DFT-r2SCAN predicts that CrNi3S4 (space group P-43m, #215) has a N(E) within ~0.4 eV of E_F of 0.584 states/eV per atom, a spin polarisation in the vicinity of the Fermi level of -43.76 % and a largest on-site spin moment of 0.537 μB.

DFT (LDA) predicts that ordered Li2BaAs1.5P0.5 (space group Amm2, #38) has an E_form of -0.93 eV per atom.